crystal	symmetry	case	theory	result	expt.
LaAu5	P6/mmm	-	DFT (r2SCAN)	rigidity modulus 26 GPa; Young's modulus 74 GPa	-
AuCu3-type YPd3	-	(1 1 0) face	DFT (r2SCAN)	E_vac − EF 4.02 eV	-
thallium gallium ditelluride	C2, No. 5	-	DFT (r2SCAN)	total magnetic moment per atom 0.00 μB per atom	-
Ir2 S3 Si3	R-3, No. 148	(10-14) face	r²SCAN+rVV10	surface formation energy 1.48 J m⁻²	-
Bi10 Ca2 O17	P1, No. 1	-	the study of doping limits (r²SCAN+rVV10, against HSE06's band edges)	n-type Fermi-level pinning position below the conduction band edge 1.00 eV; VBM-referenced Fermi energy at the hole-doping limit 1.53 eV	-
O10 S1 Sr11	R-3m, No. 166	-	hybrid DFT (HSE06)	calculated minimum direct band gap 3.51 eV; calculated Eg (with SOC) 2.94 eV	-
Na1 P1 Sn1	R3m, No. 160	-	diffusion Monte Carlo on cohesion (with LDA's fixed nodes)	atomisation energy per atom calculated with diffusion QMC 2.95 eV per atom	-
Al1 Ca2 O6 Ta1	R3, No. 146	-	DFT (r2SCAN)	volume 12.1 Å3/atom	-
In2 Ir1 Li1	Fm-3m, No. 225	-	DFT (r2SCAN)	total magnetic moment per atom 0.00 μB per atom	-
N3 Sc1 Ti5	C2/m, No. 12	-	DFT (r2SCAN)	rigidity modulus 114 GPa; Young's modulus 283 GPa	-
ZrRe24Ga4	I-43m	-	DFT (r2SCAN)	formation energy -0.04 eV per atom	-
rock salt manganese mononitride	-	(2 1 0) face	DFT (r2SCAN)	surface formation energy 1.49 J m⁻²	-
Cu2BeSiTe4	Pc	-	r²SCAN+rVV10	ρ 5.67 g/cm³; ΔE vs. competing phases 13 meV/atom; E_coh per atom 3.56 eV per atom	-
Ni1 O6 Re2	P42/mnm, No. 136	-	DFT (r2SCAN)	total magnetic moment per atom 0.00 μB per atom	-
CsZr12Si12Te7Se5I	Amm2	-	r²SCAN+rVV10	degree of flatness of the equilibrium particle shape 7.41; largest {hkl} Wulff area fraction 78 %; formation energy of a 5 nm nanoparticle -0.948 eV per atom; sphericity of the equilibrium crystal shape 0.52	-
Lu2O3	Ia-3	-	DFT (r2SCAN)	formation energy -3.86 eV per atom	formation enthalpy = -1880 kJ/mol (C-type cubic (bixbyite), 298 K)